Simulation summary

TASK gives rhombohedral YAsO3 (R3m) a CBM effective mass of 1.10 m_e.
r2SCAN+SOC gives tetragonal Ag2CdSiTe4 (I-42m) a CBM effective mass of 0.08 m_e.
DFT (r2SCAN) gives trigonal ordered Mg0.25Hg0.25Zn0.5S (P3m1) a CBM effective mass of 0.19 m_e.
DFT (PBEsol) gives cubic TiAuIn (F-43m) a CBM effective mass of 0.56 m_e.
DFT-LDA gives tetragonal ordered K0.5Li0.5BO2 (I-4) a CBM effective mass of 0.72 m_e.
AK13 predicts that orthorhombic AlB2PAs2 (Imm2) has a CBM effective mass of 0.42 m_e.
MGGAC gives tetragonal ordered Ba0.5Sr0.5W0.5Mo0.5O4 (I-4) (remark: doubtful) a CBM effective mass of 2.73 m_e.
DFT (r2SCAN) gives monoclinic YSc2In3Se6 (C2/m) (remark: doubtful) a CBM effective mass of 0.78 m_e.
r2SCAN+D3(BJ) predicts that monoclinic InSbS4 (P2/m) has a CBM effective mass of 0.54 m_e.
DFT (PBEsol) predicts that monoclinic Pt3TeO2Se3 (Cm) (remark: doubtful: the gap is so narrow that the bands may be inverted) has a CBM effective mass of 0.56 m_e.
hybrid DFT (HSE06) predicts that tetragonal Cu2TlAlS4 (I-42m) has a CBM effective mass of 0.18 m_e.
v2-sregTM gives tetragonal CuInSiTe4 (I-4) (remark: doubtful) a CBM effective mass of 0.27 m_e.